According to DFT (PBEsol), Li4Rh4PbSi3 (space group I4mm) has a V/N of 17 Å³/atom.
At the r2SCAN meta-GGA level, Zn3NCl2I (space group Pm) shows an average N-site bond length (4 nearest neighbors) of 1.946 Å.
At the HSE06 hybrid DFT level, HfPdCuIn (space group F-43m) shows a V/N of 17 Å³/atom.
At the PET-MAD-S 1.6 (machine-learned potential) level, InGa3PBi3 (space group Amm2) shows a V/N of 31 Å³/atom.
According to TASK, Cd3SnSe4 (space group I-42m) has a theoretical Eg of 1.8 eV.
At the PBEsol+D3(BJ) level, GaSnSe3 (space group P-31m) shows a D(E) averaged from about 0.2 eV below to about 0.2 eV above EF of 0.068 states/eV per atom.
According to WC, PdSn (space group P63/mmc) (keeping the AuSn lattice) has a D(E) averaged from about 0.2 eV below to about 0.2 eV above EF of 0.545 states/eV per atom and an average Fermi velocity of 7.664 10⁵ m/s.
According to RPA@r2SCAN, CrNi2 (space group Cmcm) has a ΔHf of 0.0 eV atom⁻¹.
At the HSE06 hybrid DFT level, RuAuF6 (space group R-3) (remark: not the ground state) shows a ΔHf of -1.5 eV atom⁻¹.
At the MS2 level, LiAlSi (space group F-43m) shows a ΔHf of -0.2 eV atom⁻¹.
According to DFT (PBEsol), TaSi (space group P-6m2) has a V/N of 16 Å³/atom.
At the DFT (PBEsol) level, Fe6CoNi3 (space group Amm2) shows a Poisson's ratio from the Hill-averaged bulk and shear moduli of 0.319, a speed of sound (longitudinal, polycrystalline) of 5.790 km s⁻¹, a transverse wave speed cT in a polycrystalline solid of 2.987 km s⁻¹ and a Debye temperature (elastic) of 450.7 K.
At the DFT-LDA level, cubic perovskite SrFeO3 (space group Pm-3m) shows a D(E) averaged from about 0.4 eV below to about 0.4 eV above EF of 0.266 states/eV per atom, a spin polarization around the Fermi energy of -35.50 % and a highest spin magnetic moment among all atomic sites of 2.527 μB. Experiment gives it an ordered moment of 2.7 μB (cubic perovskite, for Fe, spiral order, near-stoichiometric oxygen).
According to r2SCAN+rVV10, FeNi2CuN (space group P4/mmm) has a magnetic moment of 0.6 Bohr magnetons per atom.
According to GFN1-xTB (tight binding), Ga4P2AsSb (space group Pmm2) has a Debye temperature (elastic) of 300.9 K.
At the PET-OMat-S (machine-learned potential) level, Cd2Pb2P3Sb (space group C2) (on the lattice of Cd2Sn2P3Sb) shows a min. optical phonon freq. at Γ (imag. as negative) of 31.86 cm⁻¹.
According to PBEsol+D3, Ga6P3As2Sb (space group P-4m2) (remark: doubtful: it includes the strain energy of another functional's geometry) has a ΔHf of -0.3 eV atom⁻¹.
According to PBEsol+U, 2H-ZnS has a min. optical phonon freq. at Γ (imag. as negative) of 74.70 cm⁻¹, an average ε∞ of 5.586, an orientationally averaged refractive index in the long-wavelength limit of 2.364 and a ne − no of 0.025. Measurements on ZnS (phase not stated) find an electronic permittivity of 5 and a refractive index of 2.26 (at 3000 nm). Measurements on ZnS (wurtzite, P63mc) find a size of the birefringence of 0.02.
At the DFT-LDA level, ScInGaN3 (space group P3m1) shows a theoretical min. direct gap of 1.715 eV.
At the PET-OMAD-S (machine-learned potential) level, PtPd2In (space group P4/mmm) (remark: without LO-TO splitting) shows a highest Γ-point phonon frequency of 197 cm⁻¹.
According to HISS, Rb2InGaH4 (space group Amm2) has a theoretical Eg of 1.7 eV.
According to PET-OMat-S+D3(BJ) (machine-learned potential), YScIn2N4 (space group Pmm2) has a V/N of 13 Å³/atom.
At the OFR2 level, Ta2NbN3 (space group Amm2) shows a D(E) averaged from about 0.4 eV below to about 0.4 eV above EF of 0.083 states/eV per atom.
According to MACE-MPA-0 (machine-learned potential), ZnRh2NiC (space group P4/mmm) has a V/N of 12 Å³/atom.